MEAM (force field) gives CrNi₃ in P6̄m2, No. 187 a lowest Γ-point phonon frequency excluding acoustic modes (imaginary reported as negative) of 98.47 cm^-1.
PET-MAD-S 1.6 (machine-learned potential) gives RbNaF₂ in P4/mmm, No. 123 a lowest Γ-point phonon frequency excluding acoustic modes (imaginary reported as negative) of -131.4 cm^-1.
GGA-PBEsol gives Ga₂AlP₂As in Imm2, No. 44 a lowest Γ-point phonon frequency excluding acoustic modes (imaginary reported as negative) of 83.45 cm^-1.
optB88-vdW gives SnBiSbTe₄ in R3m, No. 160 a lowest Γ-point phonon frequency excluding acoustic modes (imaginary reported as negative) of 29.93 cm^-1.
GGA-PBEsol predicts that Cu₂InAlO₄ in P3̄m1, No. 164 has a lowest Γ-point phonon frequency excluding acoustic modes (imaginary reported as negative) of 50.88 cm^-1.
PBE+D3(BJ) gives Bi₂Sb₂SeTe₅ in C2/m, No. 12 a lowest Γ-point phonon frequency excluding acoustic modes (imaginary reported as negative) of 34.78 cm^-1.
GGA-PBEsol predicts that IrPtSi₂ in P2₁/m, No. 11 has a lowest Γ-point phonon frequency excluding acoustic modes (imaginary reported as negative) of 65.44 cm^-1.
GGA-PBEsol predicts that Ti₃CN₂ in Cmmm, No. 65 has a lowest Γ-point phonon frequency excluding acoustic modes (imaginary reported as negative) of 242.8 cm^-1.
PET-OMAD-S (machine-learned potential) gives IrMoO₅ in Amm2, No. 38 a lowest Γ-point phonon frequency excluding acoustic modes (imaginary reported as negative) of 86.65 cm^-1.
PET-OMat-S (machine-learned potential) gives Cd₃ZnSe₂Te₂ in Cm, No. 8 a lowest Γ-point phonon frequency excluding acoustic modes (imaginary reported as negative) of 30.65 cm^-1.
GGA-PBEsol gives Mg3H2Cl4 in I4/mmm a lowest Γ-point phonon frequency excluding acoustic modes (imaginary reported as negative) of 47.38 cm^-1 and a mean electronic dielectric constant ε∞ of 2.780.
PET-OMat-S (machine-learned potential) predicts that Zr3CN in R-3 has a lowest Γ-point phonon frequency excluding acoustic modes (imaginary reported as negative) of 146.4 cm^-1.
MACE-MPA-0 (machine-learned potential) predicts that Nb₂CO in R3̄m, No. 166 has a lowest Γ-point phonon frequency excluding acoustic modes (imaginary reported as negative) of 84.98 cm^-1.
PET-MAD-S 1.6 (machine-learned potential) predicts that TiW2CN2 in P-6m2 has a lowest Γ-point phonon frequency excluding acoustic modes (imaginary reported as negative) of 122.3 cm^-1.
PET-OMat-S (machine-learned potential) gives Ni2GeSi in P21 a lowest Γ-point phonon frequency excluding acoustic modes (imaginary reported as negative) of 87.61 cm^-1.
GGA-PBEsol gives HfMoN2 in P-6m2 a lowest Γ-point phonon frequency excluding acoustic modes (imaginary reported as negative) of 155.6 cm^-1.